Task: estimate the LDA result for a (0 0 1) slab of NbGe in P2$_{1}$3, #198 (film 12.7 angstroms in thickness) (remark: doubtful: it includes the strain energy of another functional's geometry).
Answer: surface energy per unit area 1.97 J m⁻²

Q: What does optB88-vdW give for In$_{3}$Hf$_{10}$Sb$_{3}$ in P$\bar{6}$2m, #189?
A: The density of electronic states g(E) within roughly 0.4 eV on either side of the Fermi level is 0.628 states/eV per atom.

Task: estimate the PBEsol result for NiRuSi in Pnma, #62.
Answer: cell volume per atom 11.8 Å3/atom

Q: What does PBEsol give for Ni3PdTi4 in Cm (remark: doubtful: the cell and its end members may not have kept one structure)?
A: The energy of mixing ΔE$_{mix}$ (reference states: NiTi and PdTi, both in space group P21/m) is 33.74 meV atom⁻¹.